Calculated properties

When AuIn2Sn2Sb (R3m) is calculated with GGA-PBEsol, the mean density of states in a window of roughly ±0.2 eV centred on EF is 0.415 states/eV per atom.
When Ag (Fm-3m) is calculated with WC (remark: doubtful), the mean density of states in a window of roughly ±0.2 eV centred on EF is 0.259 states/eV per atom.
We ran GGA-PBEsol on TiNaNBr (R3m) (biaxial ε∥ = -1%, (11-20) plane) and found that its mean density of states in a window of roughly ±0.2 eV centred on EF is 0.417 states/eV per atom, its average Fermi velocity is 1.846 10⁵ m/s, its spin polarization around the Fermi energy is 26.25 %, its max. atomic spin moment ms is 0.689 Bohr magnetons, its strain-induced change in total energy is 1.768 meV/atom and its direction-averaged in-plane stress σip (positive for tension) is -1.634 GPa.
We ran DFT-LDA on ZrTiSi2 (Pmn21) (+1% biaxial strain in the (001) plane) and found that its mean density of states in a window of roughly ±0.2 eV centred on EF is 0.292 states/eV per atom.
When intermetallic ZnPb3 (P63/mmc) is calculated with DFT-LDA, the mean density of states in a window of roughly ±0.2 eV centred on EF is 0.432 states/eV per atom and the ΔE relative to Fm-3m is 0.13 meV/atom.
We ran r²SCAN on B2 PdAl (-1.6% axial strain in the [110] direction) and found that its mean density of states in a window of roughly ±0.2 eV centred on EF is 0.296 states/eV per atom.
We ran r2SCAN+rVV10 on Ge2InSbTe5 (R3m) (remark: doubtful) and found that its mean density of states in a window of roughly ±0.2 eV centred on EF is 0.202 states/eV per atom.
We ran DFT-LDA on Ta4GeC3 (P-43m) (+1.5% uniaxial strain along [001]) and found that its mean density of states in a window of roughly ±0.2 eV centred on EF is 0.364 states/eV per atom, its strain-induced change in total energy is 1.611 meV/atom and its uniaxial tensile stress (negative in compression) is 2.284 GPa.
We ran GGA-PBEsol on β′-ZnAg and found that its mean density of states in a window of roughly ±0.2 eV centred on EF is 0.254 states/eV per atom and its average Fermi velocity is 13.89 10⁵ m/s.
When Pt3PdGeSi3 (Pm) (at the lattice parameters of PdNi3GeSi3) is calculated with GGA-PBE, the mean density of states in a window of roughly ±0.2 eV centred on EF is 0.219 states/eV per atom.
When ordered Hf0.25Zr0.5Ti0.25N (C2/m) is calculated with DFT-LDA, the mean density of states in a window of roughly ±0.2 eV centred on EF is 0.375 states/eV per atom.
When hcp Tm (P63/mmc) is calculated with GGA-PBE (remark: doubtful: the result may have an error that comes from the set-up or the analysis), the mean density of states in a window of roughly ±0.2 eV centred on EF is 10.67 states/eV per atom, the average Fermi velocity is 0.351 10⁵ m/s and the spin polarization around the Fermi energy is -92.40 %.